DFT results

At the PBEsol level, AlZn2Ba4 [R-3m] (remark: without LO-TO splitting) shows a top optical phonon of 169 cm⁻¹.

At the PET-OMat-S (machine-learned potential) level, W4Ti [I4/m] (remark: without LO-TO splitting) shows a top optical phonon of 278 cm⁻¹.

According to PBEsol, Ga3Zn4CuY2 [P-4m2] (remark: without LO-TO splitting) has a top optical phonon of 262 cm⁻¹.

According to Stillinger-Weber (force field), ordered Hg0.6Zn0.4S [R3m] (remark: without LO-TO splitting) has a top optical phonon of 447 cm⁻¹.

According to PBEsol, MoLuO4 [I4_1/amd] (remark: without LO-TO splitting) has a top optical phonon of 878 cm⁻¹.

At the PBEsol level, Rb2SiSb2 [Ibam] (remark: without LO-TO splitting) shows a top optical phonon of 356 cm⁻¹.

According to PBEsol, HfIn2F8 [C2/m] (remark: without LO-TO splitting) has a top optical phonon of 608 cm⁻¹.

At the MACE-MPA-0 (machine-learned potential) level, Ga2Zn3Ni3 [Pmmm] (remark: without LO-TO splitting) shows a top optical phonon of 225 cm⁻¹.